Simulation summary

crystal	symmetry	system	functional	remark	result
TiSe (10$\bar{1}$0)	P6$_{3}$/mmc, hexagonal	8.7 Å thick	DFT-PBEsol	-	D(E) averaged from about 0.2 eV below to about 0.2 eV above E$_{F}$ 1.183 states/eV per atom
Hf$_{2}$GeSi$_{3}$N$_{8}$	Pm, monoclinic	-	mBJ	doubtful	hole eff. mass (directional harmonic avg.) 1.797 m_0